Calculated properties

When an O atom (neighbours In at 2.11 Å (which has 4 O), In at 2.14 Å (4 O), In at 2.20 Å (5 O), In at 2.32 Å (6 O); 3.58 Å from the defect) at an O vacancy holding one H (charge 0; as H on metal; the missing O was bonded to 2 In and 1 Zn; nearest metals In at 1.8 Å, In at 1.9 Å, Zn at 2.2 Å, Zn at 2.5 Å and In at 3.5 Å) in InGaZnO4 in a low-density amorphous state at 5.24 g/cm³ is calculated with LAK on r2SCAN geometries (remark: not checked against measurements; a learned potential made the glass; this form is never the stable one in HSE06), the contact hyperfine parameter for O-17 is -38.9 MHz, the smallest-magnitude ¹⁷O A-tensor principal component is -31.0 MHz, the ¹⁷O hyperfine coupling A_yy (intermediate-magnitude principal value) is -31.1 MHz and the principal ¹⁷O HFCC (largest in magnitude) is -54.6 MHz.